Simulation summary

a Si dangling bond (backed by three O) with added S near the interface of SiO2 on Si(001), 3.1 Å into the amorphous SiO2 from interface 1
functional: HSE06
remark: one site in one model; shallow levels aren't counted; a lower structure may be missing
stable charge state q for EF = EV (Si): 0.00 e
stable charge state at the Si CBM: -1 e